formula & space group & case & theory & remark & result \\
\hline
4H-silicon carbide & P63mc & point defect Mo_Si, polytype 4H, quasicubic silicon site, charge-neutral with 2 unpaired electrons, 1×10^20 defects per cm³, mean over all directions & PBEsol (partly with r2SCAN force constants) + T-matrix and Boltzmann transport & the same calculation in r2SCAN missed its lab check; leaves out scattering by the defect's spin or reorientation; from a small supercell, whose images affect the defect strongly & reduction in lattice thermal conductivity at room temperature 63 %; additional thermal resistivity at room temperature 4.0 m K/kW \\
SrPtSb & P-6m2 & r2SCAN structure & LAK + Boltzmann transport with a constant relaxation time & the same calculation in r2SCAN missed its lab check on Hall coefficients for a constant mean free path; without dispersion, so weakly bound layers or chains may lie too far apart; so anisotropic that a polycrystal's value can lie far from the mean & ordinary Hall effect (OHE) coefficient in a weak a-axis magnetic field at 295 K (negative for electrons) 2.14 ×10⁻¹⁰ m³/C; ordinary Hall resistivity per unit field ρ_H/B at 295 K for weak B along c (negative for electron-like conduction) 6.61 ×10⁻¹⁰ m³/C; 295 K ordinary Hall coeff. (low field, avg. over directions, − for electrons, + for holes) 3.63 ×10⁻¹⁰ m³/C \\
magnesium plumbide & Pnma & r2SCAN-optimized geometry with lattice parameters b < a < c & HSE06 + Boltzmann transport with a constant mean free path & the same calculation in r2SCAN missed its lab check; a component's sign depends on the scattering that is assumed & ordinary Hall effect (OHE) coefficient in a weak a-axis magnetic field at 295 K (negative for electrons) 0.499 ×10⁻¹⁰ m³/C; ordinary Hall effect (OHE) coefficient in a weak b-axis magnetic field at 295 K (negative for electrons) -12.6 ×10⁻¹⁰ m³/C; ordinary Hall resistivity per unit field ρ_H/B at 295 K for weak B along c (negative for electron-like conduction) -1.32 ×10⁻¹⁰ m³/C; 295 K ordinary Hall coeff. (low field, avg. over directions, − for electrons, + for holes) -4.48 ×10⁻¹⁰ m³/C \\
unsupported 8-cation-layer HfO2 (100) slab cleaved from the tetragonal P42/nmc phase & - & indexed with a = 3.6 Å, b = 3.6 Å, c = 5.2 Å, coverage of 1 NH3 per 37 Å² on each surface & r2SCAN+rVV10 & not checked against measurements; it may have no barrier to the lower form; only metastable & in-plane surface stress τ in the direction of the 5.16 Å cell vector (positive in tension) -2.90 N/m; in-plane surface stress normal to the 5.16 Å lattice vector (positive = tensile) 1.88 N/m; absolute shear surface stress along the 5.16 Å lattice vector 1.27 N/m \\
Si–N bond cleavage in Si(CH2SiH3)(OH)2-NHSiH3 (a cluster model of SiCN) by HF2⁻ in aqueous solution & - & 3 extra explicit H2O, [etchant] = 1 M, associative pathway & PBE0-D3(BJ)/SMD//B3LYP-D4 & this method missed its lab check; in ωB97M-V/SMD it lies below a neighboring minimum, so is no barrier from that side & Gibbs free energy of TS2 (Si–N bond cleavage) relative to the separated reactants at 25 °C 8.7 kJ/mol \\
V(NMe2)4 adsorbed on α-cristobalite SiO2(101) with 4.9 single silanols per nm² & - & coverage 0.61 per nm², reacted: VC8H26N4 (with H2 from the surface, on O) & HSE06-D3//r2SCAN+rVV10 & the same calculation in r2SCAN+rVV10 missed its lab check; other products may be lower & reactive adsorption energy E_ads vs. gas-phase adsorbate (more negative = stronger binding) -2.03 eV \\
Al0.75Sc0.25N, layered hexagonal, buckling suppressed by constraint, B dopant on 2.08% of cation sites & - & 0 GPa, Al35Sc12BN48 quasirandom supercell, single configuration & r2SCAN+rVV10 & - & volume per cation 21.07 Å^3; axial ratio 1.270 \\
SiH3/MoSi2(10-11) (hexagonal phase, Si termination) & - & - & RPBE//rev-vdW-DF2 & the same calculation in rev-vdW-DF2 missed its lab check; some starts fell apart, so it may be short-lived & formation energy relative to SiH4(g) and H2(g) -0.27 eV \\
a free-standing (001) film of 4 cation layers cut from α-PbO2-type (Pbcn) SnO2 & - & indexed on a 4.7 × 5.7 × 5.2 Å cell, bare & r2SCAN on r2SCAN+rVV10 geometries & not checked against measurements; it may have no barrier to the lower form; only metastable & surface energy γ (mean of both faces) 1.67 J m⁻²; energy relative to bulk rutile (P42/mnm) 757.6 meV per cation; absolute electrostatic potential energy difference between the vacuum regions on either side of the slab 0.19 eV \\
hydroxylated m-ZrO2(-111) with 4.5 bridging OH/nm² & - & reaction O-H* + HfCl4 → O-HfCl3* + HCl at a full inhibitor layer of aniline (bound by aniline + OH* → C6H6N* + H2O; 2.3 per nm²), less one molecule per cell,, surface cell area 1.33 nm² & optB88-vdW//r2SCAN+rVV10 & not checked against measurements; the separated products may be too high & reaction energy from the separated reactants to the separated products -1.66 eV \\
gas-phase dissociative electron attachment e⁻ + ZrCl3(OMe) → ZrCl2(OMe)⁻ + Cl & - & - & r2SCAN-D4//ωB97X-D3(BJ) & not checked against measurements & thermochemical threshold at 0 K 4.23 eV \\
InGaZnO4 & P2/m & Tc on Ga's site, Ga and Zn ordered in rows, charge +3, spin 1/2, about Cs symmetry, nucleus: O with 1 Tc at 1.84 Å and 3 In at 2.34 to 2.38 Å, 1.84 Å from the atom with the most spin & hybrid DFT (HSE06) & - & isotropic ¹⁷O HFCC -4.29 MHz; A_dip(¹⁷O) (A∥ = A_iso + 2A_dip) -15.9 MHz; e²qQ/h for ¹⁷O 2.89 MHz; quadrupolar asymmetry parameter η_Q 0.26; Voronoi atomic spin population ρ 0.076 electrons; l = 0 projected spin population in the atom's PAW sphere 0.001 electrons \\
the reaction CHOH* → CH* + OH* on Ru/Si-terminated CsCl-type RuSi(110) & - & - & rev-vdW-DF2 & - & C-O separation at the saddle point for the dissociating bond 1.84 Å; magnitude of the imaginary frequency at the transition state in the rigid-slab approximation 303 1/cm; net atomic Bader charges summed over the adsorbate in the transition state -0.84 e; zero-point energy correction to the forward activation energy -0.07 eV \\
the aqueous half-reaction [RuOF4(H2O)] + 2 H⁺ + 2 e⁻ ⇌ [RuF4(H2O)2] & - & - & r2SCAN-D4/SMD//B3LYP-D4 with 12 explicit outer waters & the method's mean absolute error on like measurements is 0.30 V; spin-contaminated & E° vs SHE 1.46 V \\
isolated Cu adatom on Ir(111) & - & - & transition-state theory on RPBE with r2SCAN+rVV10's prefactor & the same calculation in r2SCAN+rVV10 missed its lab check on barriers; only a scale, as the barrier is under 3 kT & jump rate per path along the easiest diffusion direction at 250 °C 1.1e+11 s⁻¹; jump rate per path along the easiest diffusion direction at 400 °C 2.1e+11 s⁻¹ \\
a-In–Ga–Zn–O with cation ratio In:Ga:Zn = 2:1:1 & - & Zn atom (neighbours O at 1.94, 1.94, 2.00 and 2.00 Å; nearest metal Ga at 3.02 Å), undefected host, quenched structure no. 1 & HSE06 ΔSCF on r2SCAN geometries & not checked against measurements; a learned potential made the glass & Zn 2p chemical shift in binding energy, referenced to the average of all Zn sites in the defect-free film -0.49 eV \\